Simulation summary

Within r2SCAN meta-GGA, Hf2ZnN [Cmcm] is found to have a density ρ of 12.14 g cm⁻³, an E_hull (compound itself excluded from the hull) of 39 meV per atom and a Fermi-level density of states of 0.39 per eV per atom. Within r2SCAN meta-GGA, a (110) slab of Sc5Al3 [C2/m] is found to have a surface energy σ of 1.35 J/m2.